[DFT-HSE06] baddeleyite-type hafnium oxide, niobium-on-hafnium substitution neighboring interstitial oxygen (Nb_Hf–Oᵢ), charge -2, spin 1/2, about C1 symmetry, nucleus: Hf with 8 O at 2.07 to 2.53 Å, 3.37 Å from the atom with the most spin: atomic spin population (Voronoi partitioning) = 0.003 electrons, site-projected net spin of s character (PAW sphere) = 0.001 electrons, integrated d spin density inside the atomic PAW sphere = 0.002 electrons
[PBEsol on HSE06 geometries] 4H-silicon carbide, aluminum-on-silicon substitution neighboring a vanadium-on-silicon substitution, 4H polytype, charge -1, spin 1/2, on the hexagonal site of Si and the quasi-cubic site of Si, about Cs symmetry, nucleus: Si with 4 C at 1.84 to 1.90 Å, 3.11 Å from the atom with the most spin, mean of 2 alike: atomic spin population (Voronoi partitioning) = 0.009 electrons